* defect chalcopyrite ZnIn$_2$Se$_4$: r2SCAN calculated Kane energy at the minimum direct band gap 6.66 eV